First-principles data

Fe1 Mn7 (Fm-3m)
functional: PBEsol
Poisson's ratio (Hill average): 0.289
longitudinal speed of sound in a polycrystal: 7.627 km/s
transverse speed of sound in a polycrystal: 4.154 km/s
elastic Debye temperature: 634.3 K

Mo2 Ta1 (Fd-3m), on the lattice of TaCr2
functional: PBEsol
Poisson's ratio (Hill average): 0.441
longitudinal speed of sound in a polycrystal: 6.344 km/s
transverse speed of sound in a polycrystal: 2.062 km/s
elastic Debye temperature: 293.9 K

In3 Pt4 Sn1 (I4/mmm)
functional: PET-OMAD-S (machine-learned potential)
Poisson's ratio (Hill average): 0.427
longitudinal speed of sound in a polycrystal: 3.447 km/s
transverse speed of sound in a polycrystal: 1.233 km/s
elastic Debye temperature: 160.1 K

Cs2 F6 K1 Mo1 (Fm-3m)
functional: HSE06
Poisson's ratio (Hill average): 0.292
longitudinal speed of sound in a polycrystal: 3.632 km/s
transverse speed of sound in a polycrystal: 1.970 km/s
elastic Debye temperature: 241.2 K

Cl3 Cs1 Ga1 (Pm-3m), started as P1
functional: SevenNet-0 (machine-learned potential)
Poisson's ratio (Hill average): 0.283
longitudinal speed of sound in a polycrystal: 3.544 km/s
transverse speed of sound in a polycrystal: 1.950 km/s
elastic Debye temperature: 212.0 K

Rh7Si (Fm-3m)
functional: PBEsol
Poisson's ratio (Hill average): 0.273
longitudinal speed of sound in a polycrystal: 6.487 km/s
transverse speed of sound in a polycrystal: 3.627 km/s
elastic Debye temperature: 507.3 K

Sb1 Ti1 (P213)
functional: HSE06
Poisson's ratio (Hill average): 0.284
longitudinal speed of sound in a polycrystal: 5.199 km/s
transverse speed of sound in a polycrystal: 2.853 km/s
elastic Debye temperature: 353.5 K

Al1 Ge1 S3 (P-31m), on the lattice of InGeS3
functional: rev-vdW-DF2
Poisson's ratio (Hill average): 0.195

TiV4W (F-43m)
functional: PBEsol
Poisson's ratio (Hill average): 0.401
longitudinal speed of sound in a polycrystal: 5.546 km/s
transverse speed of sound in a polycrystal: 2.257 km/s
elastic Debye temperature: 315.7 K

MoCr4Mg (F-43m)
functional: r²SCAN
Poisson's ratio (Hill average): 0.306
longitudinal speed of sound in a polycrystal: 6.993 km/s
transverse speed of sound in a polycrystal: 3.697 km/s
elastic Debye temperature: 522.1 K

Mg2 N1 Sc6 (Fm-3m)
functional: PBEsol
Poisson's ratio (Hill average): 0.236
longitudinal speed of sound in a polycrystal: 6.368 km/s
transverse speed of sound in a polycrystal: 3.743 km/s
elastic Debye temperature: 450.7 K

KH (Fm-3m)
functional: PBEsol
Poisson's ratio (Hill average): 0.199
longitudinal speed of sound in a polycrystal: 4.433 km/s
transverse speed of sound in a polycrystal: 2.716 km/s
elastic Debye temperature: 318.6 K